Q: What does PBEsol give for tetragonal CoFeO₂ (P4/mmm) (remark: not the ground state)?
A: The near-Fermi-level density of states (DOS, window half-width ≈ 0.2 eV) is 0.915 states/eV per atom, the mean magnitude of the group velocity on the Fermi surface is 1.427 10⁵ m/s, the spin polarization ratio near the Fermi energy is -74.38 % and the maximum spin magnetic moment on a single atom is 3.697 μ_B.

Task: estimate the LDA result for hexagonal Fe₉Re (P-6m2).
Answer: crystal density 11.23 g/cm^3, mean nearest-neighbour distance 2.366 angstrom, unit cell dimension a 2.475 angstrom, cell length c 19.20 angstrom and Fe-site bond length averaged over the 12 nearest neighbours 2.426 angstrom

Task: estimate the SevenNet-l3i5 (machine-learned potential) result for trigonal CoMo₂MnGe₂ (P3m1).
Answer: bulk modulus B 176 GPa

Q: What does rSCAN give for Zr6NiTe2 (P-62m) (-2.4% biaxial strain in the (10-10) plane)?
A: The mean atomic volume is 21 Å3/atom.

Task: estimate the r2SCAN result for rhombohedral NaCsF₂ (R-3m) (+1% biaxial strain in the (0001) plane) (remark: doubtful).
Answer: mh* (harmonic average over directions) 2.445 m_0

Q: What does PBEsol give for wurtzite AlN (P6₃mc)?
A: The bulk modulus B is 201 GPa.
Experiment gives it a bulk modulus of 210 GPa (wurtzite, 300 K).

Task: estimate the PET-OMat-S (machine-learned potential) result for cubic AlPt₃ (remark: without LO-TO splitting).
Answer: ω_max(Γ) 205 cm-1

Task: estimate the LDA (VWN)+SOC result for a nanosheet of NbSSe (+0.5% biaxial strain in its plane).
Answer: near-Fermi-level density of states (DOS, window half-width ≈ 0.2 eV) 0.901 states/eV per atom

Q: What does HSE06 give for In2AlP3 (I-4m2)?
A: The calculated electronic band gap is 2.0 eV.

Q: What does r2SCAN give for Ag3VO4 (P-1) (+1% biaxial strain in the (001) plane)?
A: The unit cell dimension a is 5.036 angstrom, the cell parameter along the b axis is 5.677 angstrom, the cell length c is 9.474 angstrom, the crystal density is 6.241 g/cm^3, the mean nearest-neighbour distance is 1.914 angstrom and the minimum first-shell coordination distance d_min of Ag is 2.154 angstrom.

Q: What does GW (G₀W₀@LDA) give for cubic TiBaO₃ (Pm-3m)?
A: The calculated smallest direct gap is 3.272 eV.
In the lab, it shows a band gap of 3.41 eV (thermal gap from high-temperature equilibrium conductivity (above 600 C), conductivity minimum vs PO2).

Q: What does LDA (VWN) give for trigonal Al₄Se₃S (P3m1)?
A: The calculated smallest direct gap is 1.986 eV.

Task: estimate the GW (G₀W₀@PBE) result for GeSi3 (P3m1) (-1.2% biaxial strain in the (0001) plane).
Answer: calculated electronic band gap 0.9 eV

Q: What does PBE give for tetragonal Ga₂Ni₉Mn (P4/mmm)?
A: The unit cell dimension a is 3.577 angstrom and the cell length c is 10.62 angstrom.

Q: What does GFN1-xTB (tight binding) give for rhombohedral Ga₂In₅P₄As₃ (R3m) (+3% biaxial strain in the (11-20) plane, other dimensions held)?
A: The strain energy per atom is 19.75 meV per atom and the average in-plane stress (tensile positive) is 3.869 GPa.

Q: What does PBEsol give for tetragonal LuOCl (P4/nmm)?
A: The mean atomic volume is 16 Å3/atom.

Q: What does GFN1-xTB (tight binding) give for trigonal Mo₃WS₇Se (P3m1) (+2% biaxial strain in the (0001) plane) (remark: doubtful: it relaxed to a cell whose proportions differ from the given one's by over 8%)?
A: The calculated electronic band gap is 0.0 eV.

Task: estimate the rev-vdW-DF2 result for TiReS4 (P-6m2).
Answer: crystal density 5.500 g/cm^3, mean nearest-neighbour distance 2.415 angstrom, unit cell dimension a 3.281 angstrom, cell length c 11.74 angstrom and Ti-site bond length averaged over the 6 nearest neighbours 2.425 angstrom

Task: estimate the HSE06@PBE result for alpha-cristobalite GeO2 (P41212).
Answer: calculated electronic band gap 5.1 eV
Measurements on GeO2 (amorphous) find an optical gap of 5.63 eV.

Q: What does r2SCAN+rVV10 give for hexagonal VZrN₂ (P-6m2) (remark: doubtful)?
A: The mean magnitude of the group velocity on the Fermi surface is 3.059 10⁵ m/s.

Task: estimate the r2SCAN+D3(BJ) result for orthorhombic Mo₂SSe₃ (Imm2).
Answer: unit cell dimension a 3.268 angstrom, cell parameter along the b axis 25.72 angstrom, cell length c 5.658 angstrom, crystal density 6.437 g/cm^3, mean nearest-neighbour distance 2.483 angstrom and minimum first-shell coordination distance d_min of S 2.403 angstrom

Task: estimate the SCAN result for Sr2TiTaO6 (P4/mmm) (+4.5% shear strain between [110] and [001]).
Answer: near-Fermi-level density of states (DOS, window half-width ≈ 0.2 eV) 0.203 states/eV per atom

Task: estimate the PBE result for Li2GaAlO4 (C2/m) (+2% biaxial strain in the (001) plane, other dimensions held).
Answer: conduction-band effective mass 0.44 m_0

Task: estimate the PBE+D3(BJ) result for Sn3C2Ge (I-4m2) (+2% uniaxial strain along [110]).
Answer: strain energy per atom 2.307 meV per atom and stress along the uniaxial loading direction (positive for tension) 2.027 GPa